First-principles data

alpha-Al2O3 (space group R-3c), substitutional C on the Al site next to substitutional Si on the Al site (C_Al–Si_Al), charge -1, C1 symmetry, local vibrational mode: the 5th highest of 5, mostly of atoms other than the defect's C and Si
functional: r2SCAN meta-GGA
remark: its lab check passed, but had no case like this; may lie within the host's longitudinal optical band
isotope shift of the harmonic wavenumber (¹³C in place of ¹²C at the defect's C): -1.2 cm-1
isotope shift of the harmonic wavenumber (³⁰Si in place of ²⁸Si at the defect's Si): -1.1 cm-1

bixbyite In2O3 (space group Ia-3), Mo on In's site next to N on O's site, charge +2, C1 symmetry, local vibrational mode: the 3rd highest of 4 found about its light atoms, mostly of atoms other than the defect's N, in a phonon gap
functional: r2SCAN meta-GGA
remark: its lab check passed, but had no case like this
isotope shift of the harmonic wavenumber (¹⁵N in place of ¹⁴N at the defect's N): -0.5 cm-1

α-Ge, S at a substitutional site next to O at an interstitial site (S_Ge–O_i), at the measured lattice, charge +2, Cs symmetry, local vibrational mode: the 3rd highest of 3
functional: r2SCAN meta-GGA
isotope shift of the harmonic wavenumber (³⁴S in place of ³²S at the defect's S): -5.6 cm-1

o-HfO2 (space group Pca21), H at an interstitial site next to a native O interstitial (H_i–O_i), charge -3, C1 symmetry, local vibrational mode: the 3rd highest of 4
functional: r2SCAN meta-GGA
isotope shift of the harmonic wavenumber (¹⁸O in place of ¹⁶O at the defect's O): -1.9 cm-1